DFT results

Cs2AgCl7 (space group C2/m, monoclinic), neutral Cl vacancy (V_Cl) (4-fold site), 30-site supercell
functional: HSE06
remark: doubtful: the run may have ended in a false, metastable or unconverged electronic or spin state
calculated largest Eg near the Fermi energy: 1.227 eV
calculated energy separation between the highest filled and lowest empty states: 0.000 eV
max. atomic spin moment ms: 0.189 μB

Rh2NiInC (space group P4/mmm, tetragonal), neutral Ni vacancy (V_Ni), 30 atoms per supercell, pure elements as reference
functional: TM
remark: doubtful: it includes the strain energy of another functional's geometry
formation enthalpy: 0.99 eV

(100) Cs2MoOF5 surface (space group I4mm, tetragonal), d_slab = 12.9 Å
functional: LDA
calculated band gap: 0.57 eV

CsCl-type CoGa, Cd substitutional on Ga (Cd_Ga), on 1 of 16 sublattice sites
functional: r2SCAN
DOS within ~0.4 eV of EF: 0.530 states/eV per atom

GaAlPSb (space group Pm), Zn substituting for Al (site 1 of 3), 1 in 12
functional: r2SCAN+D3(BJ)-ATM+SOC
calculated energy separation between the highest filled and lowest empty states: 0.000 eV

VPt2S4Te2 (space group C2/m, monoclinic), nanosheet, 2 ML
functional: MS0
remark: doubtful
spin polarization near the Fermi level: 67.64 %

Ti2BrI5 (space group Amm2, orthorhombic)
functional: HSE06+D3(BJ)
calculated largest Eg near the Fermi energy: 1.731 eV
calculated energy separation between the highest filled and lowest empty states: 1.731 eV
max. atomic spin moment ms: 0.920 μB

(100) HfTaGe surface (space group I4/mmm, tetragonal), d_slab = 7.7 Å
functional: SOGGA
electron work function: 4.22 eV

Ti3CrN4 (space group Pmmm), neutral Ti vacancy (site 1 of 2), 32-atom cell
functional: PBEsol+DMFT
maximum long-time d-shell magnetic moment in the paramagnetic phase: 2.134 μB
max. d-shell μ_inst: 2.594 μB

Fe2Al (space group I41/amd)
functional: GAM
remark: doubtful: it includes the strain energy of another functional's geometry
formation energy per atom: -0.12 eV per atom

Rb2NaAsF6 (space group Fm-3m), neutral Na vacancy, 40-atom cell, from the pure elements
functional: MS1
remark: doubtful: it includes the strain energy of another functional's geometry
formation enthalpy: 4.35 eV

(010) Ge2SeTe surface (space group Cm, monoclinic), d_slab = 4.0 Å
functional: PBEsol
electron affinity: 4.08 eV

(010) Cd2SeTe surface (space group Pmn21, orthorhombic), d_slab = 8.9 Å
functional: PBEsol
surface energy: 0.27 J/m^2

FeCoPtNi (space group I-4m2, tetragonal)
functional: r2SCAN
DOS within ~0.4 eV of EF: 0.687 states/eV per atom
spin polarization near the Fermi level: -59.65 %
max. atomic spin moment ms: 3.147 μB

(100) HfGeTe surface (space group P4/nmm, tetragonal), d_slab = 7.7 Å
functional: SOGGA
electron work function: 4.33 eV

(101) CaCoF4 surface (space group I41/a, tetragonal), d_slab = 9.4 Å
functional: HSE06
calculated band gap: 5.16 eV